| compound | space group | case | method | result | experiment |
|---|---|---|---|---|---|
| L21 TaCo$_2$Al | - | (001) biaxial strain, ε = -2.25% | DFT-HSE06 | net magnetic moment 0.50 μB/atom | unstrained TaCo2Al (L2_1, Fm-3m): saturation moment per atom 0.375 μB |
| Li$_4$OBr$_2$ | I4/mmm, No. 139 | +2.25% uniaxial strain parallel to [110] | DD-RSH-CAM | calculated band gap 7.70 eV | - |
| Zn$_2$SSe | P3m1, No. 156 | - | DFT-PBEsol | calculated smallest direct gap 1.477 eV | - |
| Ta$_4$Pd$_3$Pt$_3$ | Cmmm, No. 65 | - | DFT-HSE06 | volume 15.9 Å³/atom | - |